Simulation summary

- TiTaC<sub>2</sub> [P4/mmm, #123]: DFT-PBE crystallographic density D<sub>x</sub> 9.761 g/cm^3, mean distance to the closest neighbouring atom 2.205 Å, lattice parameter along the a axis 3.123 Å, unit-cell edge length c 4.409 Å, average distance from the Ti site to its 6 nearest neighbors 2.207 Å